First-principles data

- one Bi atom on a free-standing 1H-WS2 sheet with a WS3 vacancy complex cut from the top side, three S neighbours of the missing W being absent, adsorption from the upper side, relaxed: r²SCAN+rVV10 d_min(Bi–S) 2.74 angstrom